Simulation summary

- Ru atom inserted into amorphous MgSiO3, net charge -1, mean of per-cell minimum-energy sites: r²SCAN (remark: a learned potential made the glass) electrons lost by Ru according to Bader charge analysis -0.27 e, total spin moment of the cell 1 μ_B
- bare (110) face of RuAl, surface Ru atom (bonded to 6 Al and 4 Ru, and to C and Al of the adsorbate; 0.2 Å above the adsorbate-free surface's top heavy atom) beside intact adsorbed AlMe2(OiPr), adsorbed at an areal density of 1.00/nm²: r2SCAN on r2SCAN+rVV10 geometries (remark: at best metastable, as a reacted form is lower) Q_Bader of Ru (ground state) -1.78 e, Bader charge of Ru with the core hole (hole charge included) -1.62 e